r2SCAN predicts that the (1 1 1) cubic CoGe2 surface in Fm-3m, #225 (no spin) has an E_vac − EF of 4.89 eV.
isotropic Eliashberg theory in r2SCAN predicts that cubic Ho4Sb3 in I-43d, #220 has a Tc (iso. Eliashberg, r2SCAN) of 1.6 K.